Calculated properties

compound & symmetry & system & functional & remark & result \\
\hline
In2Ga3PAs4 & Imm2 & - & PET-OMat-S+D3(BJ) (machine-learned potential) & - & bulk modulus B$_0$ 62 GPa \\
FeBiO4 & Cmmm & neutral H interstitial, 24-atom cell & r²SCAN & - & DOS near E$_F$ (about ±0.4 eV) 0.099 states/eV per atom; spin polarization P close to the Fermi level -66.60 %; total magnetic moment per cell 19.2 μB; largest on-site spin moment 4.024 μB \\
Ga4Al4AsSb7 & P1 & neutral As-on-Ga antisite (site 1 of 4), 32-atom cell, from the pure elements & r2SCAN+D3(BJ) & - & defect formation energy 1.69 eV \\
Ag$_2$Al intermetallic & P2/m & Mg-on-Ag substitution (next to 10 Ag and 2 Al), 1 in 16 & r2SCAN+SOC & - & DOS near E$_F$ (about ±0.4 eV) 0.246 states/eV per atom \\
triclinic Cs₂ThH₂S₄ & P-1 & phosphorus substitutional on sulfur (next to 2 Th), 1 out of 16 & HISS & doubtful & calculated widest band gap in the vicinity of the Fermi level 1.731 eV \\
tantalum oxide TaO$_2$ & I4$_1$/a & - & GGA-PBEsol & - & DOS near E$_F$ (about ±0.4 eV) 0.157 states/eV per atom \\
Ti2S3 & R-3 & P substituting for S, 1 in 18 & GGA-PBEsol & - & DOS near E$_F$ (about ±0.4 eV) 0.569 states/eV per atom \\
CsMoTeO$_6$ & P312 & - & GGA-PBEsol & - & DOS near E$_F$ (about ±0.2 eV) 0.182 states/eV per atom; Voigt–Reuss–Hill shear modulus 19.89 GPa; isotropic Young's modulus in the Voigt–Reuss–Hill (VRH) scheme 52.42 GPa; elastic modulus C$_{11}$ 149.0 GPa; elastic modulus C$_{12}$ 86.63 GPa; elastic modulus C$_{13}$ 15.35 GPa \\
Au$_7$CuAl$_2$ intermetallic & I4/mmm & (100) surface, 4.1 Å film & SG4 & doubtful: it includes the strain energy of another functional's geometry & E$_{surf}$ 1.14 J m-2 \\
rubidium chromium fluoride Rb$_3$CrF$_6$ & Fm$\bar{3}$m & - & r2SCAN+rVV10 & - & largest on-site spin moment 2.539 μB \\
tin bismuth selenide Sn$_5$BiSe$_6$ & C2/m & - & HLE17 & - & DOS near E$_F$ (about ±0.4 eV) 0.309 states/eV per atom \\
CsPSSe$_2$ & Immm & - & HSE & - & calculated direct band gap 2.411 eV \\
wurtzite CdSe & - & Be-on-Cd substitution, 12.5% Be & HSE & - & lattice parameter along the a axis 4.250 Å; c lattice constant 6.961 Å; ⟨d⟩ from the doped site to its 4 NNs 2.317 Å; relative change in volume per atom -6.194 % \\
InSbTe2 & R3m & Bi substituting for Te (site 1 of 2), 1 in 14 & r²SCAN & - & lattice parameter along the a axis 4.343 Å; c lattice constant 24.01 Å; ⟨d⟩ from the doped site to its 6 NNs 3.194 Å; relative change in volume per atom -2.414 % \\
Ga5Al3Te3Se5 & P3m1 & Fe substituting for Ga (site 4 of 5), 1 in 15 & r2SCAN+D3(BJ) & - & lattice parameter along the a axis 3.884 Å; c lattice constant 32.85 Å; ⟨d⟩ from the doped site to its 4 NNs 2.456 Å; relative change in volume per atom -0.362 % \\
magnesium copper phosphide MgCuP & F$\bar{4}$3m & (110) surface, 8.2 Å film & N12-SX & doubtful: it includes the strain energy of another functional's geometry & E$_{surf}$ 0.79 J m-2 \\
cesium zirconium oxide Cs$_2$ZrO$_3$ & Cmcm & Sc-on-Zr substitution, 1 in 6 & HISS & - & calculated widest band gap in the vicinity of the Fermi level 3.223 eV; calculated energy separation between the highest filled and lowest empty states 2.816 eV; total magnetic moment per cell 1 μB; largest on-site spin moment 0.859 μB \\
zirconium titanium telluride Zr$_2$TiTe$_6$ & C2/m & - & rVV10 & - & bulk modulus B$_0$ 31 GPa \\
yttrium silver tin telluride YAgSnTe$_3$ & P2$_1$/m & - & TPSSh & - & calculated widest band gap in the vicinity of the Fermi level 1.367 eV; calculated energy separation between the highest filled and lowest empty states 1.367 eV \\
hafnium molybdenum nitride HfMoN$_2$ & Pnma & (010) surface, 6.0 Å film & r2SCAN+SOC & - & DOS near E$_F$ (about ±0.2 eV) 0.392 states/eV per atom \\
Mg$_2$LaAu$_4$Zn intermetallic & R$\bar{3}$m & (11$\bar{2}$0) surface, 4.5 Å film & r2SCAN+D3(BJ)-ATM & - & DOS near E$_F$ (about ±0.2 eV) 0.528 states/eV per atom \\
CoCu$_3$Al$_4$ intermetallic & P4/mmm & (110) surface, 8.2 Å film & HSE & - & DOS near E$_F$ (about ±0.2 eV) 0.207 states/eV per atom; spin polarization P close to the Fermi level -10.84 %; largest on-site spin moment 1.597 μB \\
Sr$_3$Ca$_3$As$_4$P$_2$ & P$\bar{6}$2m & neutral As antisite on the P site, 36-atom cell, from the pure elements & GGA-PBEsol & - & defect formation energy 0.02 eV \\
(010) CdZn$_3$S$_2$Se$_2$ surface & Cm & 7.9 Å film & GGA-PBEsol & - & E$_{surf}$ 0.41 J m-2 \\